Computed values

According to HSE06, Mg2Zn4Se4TeS (Cm) has a formation energy from the elements of -0.99 eV atom⁻¹.